Simulation summary

## BaSrScO₃Cl (space group P4̄2₁m, No. 113)
HSE06 results
theoretical minimum direct energy gap: 5.26 eV
theoretical band gap with SOC: 5.26 eV

## LiOH·H₂O (space group Ima2, No. 46)
HSE06 results
theoretical minimum direct energy gap: 6.85 eV